Calculated properties

- ordered AlAs$_{0.25}$P$_{0.75}$ (space group P$\bar{4}$3m), neutral Al vacancy ($\mathrm{V_{Al}}$), pure-element reservoirs, 32-atom supercell: PET-OMat-S (machine-learned potential) energy of formation 4.94 eV
- ordered Hf$_{0.25}$Ti$_{0.75}$N (space group R$\bar{3}$m), neutral N vacancy ($\mathrm{V_{N}}$) (next to 6 Ti), pure-element reservoirs, 32-atom supercell: PET-OMAD-S (machine-learned potential) energy of formation 2.72 eV
- ordered Mo$_{0.5}$W$_{0.5}$S$_{2}$ (space group P$\bar{6}$m2), neutral S-on-Mo antisite ($\mathrm{S_{Mo}}$), pure-element reservoirs, 24-atom supercell: r²SCAN+D3(BJ) energy of formation 6.36 eV
- rock-salt TiN (space group Fm-3m), neutral H interstitial, 32-atom cell, Ti-rich: LAK (remark: doubtful: it includes the strain energy of another functional's geometry) energy of formation 2.58 eV
- Ru$_{2}$Pt (space group Immm), neutral Ru-on-Pt antisite ($\mathrm{Ru_{Pt}}$), 27-site supercell, μ_Ru at the Ru-rich limit: MACE-MPA-0 (machine-learned potential) energy of formation 0.23 eV
- ordered Pt$_{5}$Ga$_{0.5}$Al$_{0.5}$P (space group Pmmm), neutral P vacancy ($\mathrm{V_{P}}$), pure-element reservoirs, 28-atom supercell: DFT-PBEsol energy of formation 3.40 eV
- ordered Ge$_{0.4}$Si$_{0.6}$C (space group P3m1), neutral C-on-Ge antisite ($\mathrm{C_{Ge}}$) (site 1 of 2), pure-element reservoirs, 40-atom supercell: MACE-MPA-0 (machine-learned potential) energy of formation 2.60 eV
- HfGeO$_{4}$ (space group Cmmm), neutral Ge vacancy ($\mathrm{V_{Ge}}$), pure-element reservoirs, 24-atom supercell: DFT-PBE energy of formation 10.14 eV